Calculated properties

Crystal & System & Theory & Remark & Result \\
\hline
gaseous Ru(CO)2(NH3) & name: amminedicarbonylruthenium & ωB97M-V//ωB97X-D3(BJ) & - & proportion of Ru 4d character in the extra electron's orbital in the optimised anion structure 28 %; proportion of C 2p character in the extra electron's orbital in the optimised anion structure 18 %; proportion of Ru 5s character in the extra electron's orbital in the optimised anion structure 14 %; proportion of C 2s character in the extra electron's orbital in the optimised anion structure 11 %; proportion of O 2p character in the extra electron's orbital in the optimised anion structure 6 %; excess-electron orbital weight outside the occupied free-atom shells (relaxed anion) 23 % \\
gaseous RuF2Cl & name: chlorodifluororuthenium & ωB97M-V//ωB97X-D3(BJ) & - & proportion of Ru 4d character in the extra electron's orbital in the optimised anion structure 81 %; proportion of Ru 5s character in the extra electron's orbital in the optimised anion structure 13 %; √⟨r²⟩ of the excess-electron orbital at the anion's equilibrium structure 1.2 Å \\
gaseous RuH2F & name: fluorodihydridoruthenium & ωB97M-V//ωB97X-D3(BJ) & - & proportion of Ru 4d character in the extra electron's orbital in the optimised anion structure 64 %; proportion of Ru 5s character in the extra electron's orbital in the optimised anion structure 30 %; proportion of F 2p character in the extra electron's orbital in the optimised anion structure 4 %; √⟨r²⟩ of the excess-electron orbital at the anion's equilibrium structure 1.5 Å \\
gaseous Ru(dmbd)(CO) & name: carbonyl(2,3-dimethylbutadiene)ruthenium & ωB97M-V//ωB97X-D3(BJ) & - & proportion of Ru 4d character in the extra electron's orbital in the optimised anion structure 52 %; proportion of C 2p character in the extra electron's orbital in the optimised anion structure 33 %; proportion of O 2p character in the extra electron's orbital in the optimised anion structure 4 %; excess-electron orbital weight outside the occupied free-atom shells (relaxed anion) 6 %; √⟨r²⟩ of the excess-electron orbital at the anion's equilibrium structure 1.9 Å \\
gaseous RuF5 & name: ruthenium pentafluoride & ωB97M-V//ωB97X-D3(BJ) & a ground state's spin is unsure & proportion of Ru 4d character in the extra electron's orbital in the optimised anion structure 50 %; proportion of F 2p character in the extra electron's orbital in the optimised anion structure 43 %; √⟨r²⟩ of the excess-electron orbital at the anion's equilibrium structure 1.5 Å \\
gaseous Ru(PF3)4 & name: tetrakis(trifluorophosphine)ruthenium & ωB97M-V//ωB97X-D3(BJ) & - & proportion of Ru 4d character in the extra electron's orbital in the optimised anion structure 39 %; proportion of P 3p character in the extra electron's orbital in the optimised anion structure 26 %; proportion of P 3s character in the extra electron's orbital in the optimised anion structure 13 %; proportion of F 2p character in the extra electron's orbital in the optimised anion structure 9 %; excess-electron orbital weight outside the occupied free-atom shells (relaxed anion) 8 %; √⟨r²⟩ of the excess-electron orbital at the anion's equilibrium structure 1.9 Å \\
gaseous RuMeCl & name: chloro(methyl)ruthenium & ωB97M-V//ωB97X-D3(BJ) & - & proportion of Ru 4d character in the extra electron's orbital in the optimised anion structure 45 %; proportion of Ru 5s character in the extra electron's orbital in the optimised anion structure 42 %; proportion of C 2p character in the extra electron's orbital in the optimised anion structure 11 %; √⟨r²⟩ of the excess-electron orbital at the anion's equilibrium structure 1.7 Å \\
gaseous RuMeCl3 & name: trichloro(methyl)ruthenium & ωB97M-V//ωB97X-D3(BJ) & a ground state's spin is unsure & proportion of Ru 4d character in the extra electron's orbital in the optimised anion structure 75 %; proportion of Cl 3p character in the extra electron's orbital in the optimised anion structure 22 %; √⟨r²⟩ of the excess-electron orbital at the anion's equilibrium structure 1.6 Å \\
gaseous RuCl2(CO) & name: carbonyldichlororuthenium & ωB97M-V//ωB97X-D3(BJ) & - & proportion of Ru 4d character in the extra electron's orbital in the optimised anion structure 80 %; proportion of Ru 5s character in the extra electron's orbital in the optimised anion structure 15 %; √⟨r²⟩ of the excess-electron orbital at the anion's equilibrium structure 1.3 Å \\
gaseous RuCl3Br & name: bromotrichlororuthenium & ωB97M-V//ωB97X-D3(BJ) & - & proportion of Ru 4d character in the extra electron's orbital in the optimised anion structure 83 %; proportion of Ru 5s character in the extra electron's orbital in the optimised anion structure 10 %; proportion of Cl 3p character in the extra electron's orbital in the optimised anion structure 5 %; √⟨r²⟩ of the excess-electron orbital at the anion's equilibrium structure 1.2 Å \\
gaseous RuHF2 & name: difluorohydridoruthenium & ωB97M-V//ωB97X-D3(BJ) & - & proportion of Ru 4d character in the extra electron's orbital in the optimised anion structure 74 %; proportion of Ru 5s character in the extra electron's orbital in the optimised anion structure 21 %; √⟨r²⟩ of the excess-electron orbital at the anion's equilibrium structure 1.4 Å \\
gaseous RuOF2 & name: difluorooxoruthenium & ωB97M-V//ωB97X-D3(BJ) & - & proportion of Ru 4d character in the extra electron's orbital in the optimised anion structure 76 %; proportion of Ru 5s character in the extra electron's orbital in the optimised anion structure 16 %; proportion of F 2p character in the extra electron's orbital in the optimised anion structure 4 %; √⟨r²⟩ of the excess-electron orbital at the anion's equilibrium structure 1.3 Å \\
gaseous RuF2(CO)2 & name: dicarbonyldifluororuthenium & ωB97M-V//ωB97X-D3(BJ) & - & proportion of Ru 4d character in the extra electron's orbital in the optimised anion structure 69 %; proportion of F 2p character in the extra electron's orbital in the optimised anion structure 17 %; proportion of O 2p character in the extra electron's orbital in the optimised anion structure 7 %; proportion of C 2p character in the extra electron's orbital in the optimised anion structure 6 %; √⟨r²⟩ of the excess-electron orbital at the anion's equilibrium structure 1.5 Å \\
gaseous RuF(CO)3 & name: tricarbonylfluororuthenium & ωB97M-V//ωB97X-D3(BJ) & - & proportion of Ru 4d character in the extra electron's orbital in the optimised anion structure 66 %; proportion of C 2p character in the extra electron's orbital in the optimised anion structure 11 %; proportion of O 2p character in the extra electron's orbital in the optimised anion structure 9 %; proportion of C 2s character in the extra electron's orbital in the optimised anion structure 5 %; √⟨r²⟩ of the excess-electron orbital at the anion's equilibrium structure 1.6 Å \\
gaseous Ru(allyl)Br & name: (allyl)bromoruthenium & ωB97M-V//ωB97X-D3(BJ) & - & proportion of Ru 4d character in the extra electron's orbital in the optimised anion structure 98 %; √⟨r²⟩ of the excess-electron orbital at the anion's equilibrium structure 1.1 Å \\